Computed values

ScGa6AlN8 in P-42m
functional: PBEsol
formation energy per atom: -0.8 eV per atom

Sc$_2$BN$_3$ in No. 12
functional: BEEF-vdW
formation energy per atom: -1.0 eV per atom

SrLi$_2$GeSe$_2$S$_2$ in No. 42
functional: r²SCAN
formation energy per atom: -1.4 eV per atom

AlGa$_2$InP$_4$ in No. 156
functional: HSE06
remark: doubtful: it includes the strain energy of another functional's geometry
formation energy per atom: -0.5 eV per atom

In$_2$Cu$_2$Pd$_2$TiZr in No. 115
functional: SevenNet-0 (machine-learned potential)
formation energy per atom: -0.4 eV per atom

FeNa$_2$Br$_4$ in No. 65
functional: PBEsol
formation energy per atom: -1.1 eV per atom

CsSeO$_4$ in No. 2
functional: MACE-MPA-0 (machine-learned potential)
formation energy per atom: -1.1 eV per atom

RhPt5 in C2/m
functional: MS-B86bl
remark: doubtful: it includes the strain energy of another functional's geometry
formation energy per atom: 0.0 eV per atom